DFT results

| crystal | space group | system | functional | result |
|---|---|---|---|---|
| TaNb3As2P2 | P1 | - | r²SCAN | lattice constant a 3.380 Å; lattice constant b 6.271 Å; lattice constant c 6.814 Å |
| Au4ZnGe | Fddd | neutral Au-on-Zn antisite, 36-atom cell, from the pure elements | GGA-PBEsol | formation energy 0.53 eV |
| TiNbSi(10-10) slab | P-62m | 17.6 Å film | r2SCAN+D3(BJ) | work function 4.18 eV |
| BaPbHgO2Br2 | Cm | Cu-on-Hg substitution (CuHg), 1 in 4 | GAM | calculated widest gap near the Fermi level 2.090 eV; calculated gap between filled and empty levels 0.142 eV |